Computed values

SnZnMgGeO6 (R3)
functional: DFT-PBE
remark: doubtful: it includes the strain energy of another functional's geometry
energy of mixing from MgZnSn2O6 and MgZnGe2O6 in the R3 structure: 6.931 meV/atom